Calculations on SrO [P63mc] (on the lattice of BaO) with r²SCAN (remark: doubtful: two programs disagree under PBEsol) yield a mean distance to the nearest neighbour of 2.475 Å.
With PBEsol+D3(BJ), we obtain for SrMg2BiSb [Cmcm] a volume of 27.7 Å³/atom.